First-principles data

Crystal & Symmetry & Case & Theory & Remark & Isotropic hyperfine parameter a for ¹¹B [MHz] & ¹¹B anisotropic hyperfine constant b (A∥ = a + 2b) [MHz] \\
\hline
h-BN & P6$_3$/mmc, no. 194 & defect pair of C at the N position and C at the N position ($\mathrm{C_{N}}$–$\mathrm{C_{N}}$), at the measured lattice, charge -1, spin 1/2, about C2v symmetry, nucleus: B with 3 N at 1.43 to 1.46 Å, 2.91 Å from the atom with the most spin, mean of 2 alike & HSE06 & in a test radical the isotropic part was over 25% off the all-electron value & -1.47 & 0.41 \\